| Crystal | Space group | Theory | Calculated E_gap [eV] |
|---|---|---|---|
| NaMoSbO4F2 | P-42_1m | DD-r2SCANH with spin-orbit coupling | 4.53 |
| GaRh3O6 | R-3 | HSE06 | 3.06 |
| BiMoN3 | R3c | HSE06 | 1.41 |
| Y2HfO5 | C2/c | r²SCAN | 4.25 |